compound; space group; theory; remark; formation energy [eV/atom]
potassium iron selenide (KFeSe2); C2/c; PBEsol; -; -0.7
intermetallic Au4AgGa; Cmmm; PBEsol; -; -0.1
Be2Zn2STe3; R3m; r2SCAN+D4; doubtful: it includes the strain energy of another functional's geometry; -0.6
barium technetium sulfide (Ba2TcS4); I4/mmm; SevenNet-l3i5 (machine-learned potential); -; -1.3
magnesium zinc oxide (MgZn2O3); I-4m2; r²SCAN; -; -2.1
intermetallic Ni4Au3; I4/mmm; PBEsol; -; 0.1
LiLa2AuO2Se2; P-4m2; PBEsol+D3; -; -2.3
Rb2CaSe2O8; R-3m; OFR2; -; -1.5
C28H32HgO9; C2; rVV10; -; -0.4
HfAgCuAl; F-43m; MS1; -; -0.3
Nb2WReTe8; Pmm2; HSE06; doubtful: it includes the strain energy of another functional's geometry; -0.3
strontium silver antimonide (SrAgSb); P-6m2; vdW-DF3-opt2; -; -0.8